Simulation summary

Within PBEsol, L12-ordered CrPt3 is found to have a current-weighted MFP at room temperature of 4.0 nm and an absolute value of the transport spin polarization of 0.0 %.